Calculated properties

N2OSi2 (Cmc2_1), N on the O site by HSE06 -> emission width at 300 K (electron capture at charge 0) 0.77 eV
Ge3O8Zn2 (P4_332) by r2SCAN -> nearest neighbours (Ge–O) 1.82 Å, nearest neighbours (Zn–O) 1.94 Å
O5Ta2 (Cm), small electron polaron by r2SCAN -> trapping energy 0.27 eV, level below conduction band 0.66 eV, distortion energy 0.39 eV
BiCa2NSr (P4/mmm), missing N atom by r2SCAN+rVV10 with HSE06 band edges (remark: further charges may be stable) -> transition level above valence band (+2/+1) 0.57 eV, transition level below conduction band (+2/+1) 0.26 eV, transition level above valence band (+1/0) 0.82 eV, transition level below conduction band (+1/0) 0.01 eV
Ni2P2Sr (I4/mmm), Mn as a dilute alloying solute by r2SCAN (remark: it replaces Ni; with a chemical potential of -0.71 eV for the replaced atom) -> heat of solution from its element -0.73 eV
Al5Lu3O12 garnet, neutral missing O atom, O-rich conditions by r2SCAN -> unrelaxed formation energy 7.11 eV, change of net moment 0.0 μB
InSSb (C2/m), missing Sb atom, in the growth environment that most promotes this defect by r2SCAN+rVV10 with HSE06 band edges -> formation energy with Fermi level at valence band top (charge +1) 1.79 eV, formation energy with Fermi level at valence band top (charge 0) 1.63 eV, formation energy with Fermi level at valence band top (charge -1) 2.16 eV, formation energy with Fermi level at valence band top (charge -2) 3.87 eV, formation energy with Fermi level at valence band top (charge -3) 4.47 eV
tetragonal Cr2CuO4 (I4_1/amd), (101) face, terminated by Cu over 2 O by r2SCAN -> work function 5.9 eV
La6MoO12 (R-3), N on O's site, site 18f at 0.04 0.18 0.89 by r2SCAN with HSE06 band edges -> transition level above valence band (+3/+2) 0.92 eV, transition level below conduction band (+3/+2) 2.80 eV
tetragonal BaO3Ti (P4mm), Cu atom occupying a Ba lattice site by r2SCAN with HSE06 band edges (remark: By its imaginary polar vibration the perfect crystal would distort at 0 K, and these numbers are for the undistorted form) -> transition level above valence band (+1/0) 1.38 eV, transition level below conduction band (+1/0) 1.93 eV, transition level above valence band (0/-1) 2.60 eV, transition level below conduction band (0/-1) 0.71 eV
Ge-I, As substitutional by HSE06 -> net spin moment (charge +1) 0 μB
LaO4Ta (Cmc2_1) by r2SCAN -> cohesive energy with spin-orbit coupling 7.30 eV/atom
Mg3N2 (R-3c), (10-11) surface, ending in Mg over N, Mg and N, from the bulk band edges by HSE06 -> electron affinity 2.0 eV
F12Sb2Sr (P-1), Si atom occupying a Sb lattice site by HSE06 (remark: further charges may be stable) -> transition level above valence band (0/-1) 2.46 eV, transition level below conduction band (0/-1) 4.78 eV
Zr0.95Ti0.05O2 (P2_1/c), disordered solid solution by r2SCAN -> energy of formation -3.7 eV/atom
bixbyite In2O3 (Ia-3), F-vacancy pair (F_O–v_O) by PBE0 -> transition level above valence band (+3/+2) 2.55 eV, transition level above valence band (+2/+1) 2.65 eV